Computed values

At the DFT-r2SCAN level, a (010)-oriented surface of tantalum pentoxide (Ta2O5) (#59) (6.5 Å thick) shows an average nearest-neighbor distance of 1.928 Å, a z_max − z_min of the slab's atomic positions of 4.539 Å and a shortest interatomic distance d_min of 1.881 Å.